Q: What does DD-PBE0 on HSE06 geometries give for a pair made of N substituting for O and N substituting for O (N_{O}–N_{O}) in monoclinic InGaZnO4 (P2/m, No. 10) (Ga and Zn ordered in rows, charge +1, spin 1/2, on the O site with 2 Ga and 2 Zn at a mean 1.99 Å and the O site with 2 Ga and 2 Zn at a mean 1.99 Å, about C2h symmetry, nucleus: In with 6 O at 2.17 to 2.22 Å, 5.34 Å from the atom with the most spin, mean of 4 alike) (remark: the isotropic part lacks core polarization)?
A: The ¹¹⁵In isotropic hyperfine constant is 1.31 MHz and the ¹¹⁵In dipolar hyperfine coupling T (A∥ = A_iso + 2T) is 0.19 MHz.